Computed values

| Compound | Symmetry | Case | Method | Remark | Result |
|---|---|---|---|---|---|
| InAlSb2 | P-4m2, #115 | neutral In-site vacancy (V_In), 32-atom simulation cell | r2SCAN | doubtful: the moment doesn't fit the electron count, so bands are partly filled on this k-mesh | total spin moment per cell 0.729 μ_B; largest on-site spin moment 0.022 μ_B |
| LaOAt | - | neutral O vacancy in a sheet, 24-atom cell | PBEsol | - | calculated maximum gap around the Fermi energy 2.103 eV; calculated electronic gap between occupied and empty levels 0.852 eV |
| USeO5 | P21/m, #11 | atomically thin sheet, layer number N = 1 | HSE06+D3(BJ) | - | calculated smallest direct gap 4.437 eV; hole effective mass m_h* harmonically averaged over directions 2.501 m0 |
| Hf2SiAsTe2 | P-4m2, #115 | atomically thin sheet, 2 layers thick | MVS | - | DOS within ~0.2 eV of E_F 0.198 states/eV per atom |
| Mn3FeNi12 | Cmmm, #65 | neutral Ni-site vacancy (V_Ni) (site 3 of 5), 32-atom simulation cell | HSE06 | - | DOS within ~0.4 eV of E_F 0.233 states/eV per atom; spin polarisation in the vicinity of the Fermi level -16.39 %; total spin moment per cell 47.08 μ_B; largest on-site spin moment 3.982 μ_B |
| Hf3Zr4TiN8 | P3m1, #156 | - | r2SCAN+SOC | - | E_form -1.85 eV per atom |
| Pt2Au2Cu3 | P-1, #2 | neutral Pt antisite on the Cu site (Pt_Cu) (next to 4 Au, 6 Cu and 2 Pt), vs. pure elements, 28 atoms/cell | PBEsol | - | energy of formation 0.16 eV |
| Bi3Te2S | P-3m1 | Cr substituting for Bi (next to 3 Bi), 1 in 18 | MS0 | doubtful: the moment doesn't fit the electron count, so bands are partly filled on this k-mesh | total spin moment per cell 3.231 μ_B; largest on-site spin moment 3.699 μ_B |
| LaCrF6 | Fm-3m, #225 | - | PBEsol | - | magnetic moment per atom 0.38 μ_B/atom |
| Hf2NbTe6 | C2/m | sheet, 2 layers | rVV10 | - | DOS within ~0.2 eV of E_F 0.540 states/eV per atom |
| MoSi2-type Ti2Pd | I4/mmm | Hf substituting for Ti, 1 in 18 | r2SCAN+rVV10 | - | substitution energy E_sub 0.09 eV |
| MgIrAgIn | F-43m, #216 | - | PBEsol | - | E_form -0.19 eV per atom |